Simulation summary

| formula | symmetry | method | states at the Fermi level [per eV per atom] |
|---|---|---|---|
| Mg4ScNb3N8 | R-3m | r2SCAN | 0.23 |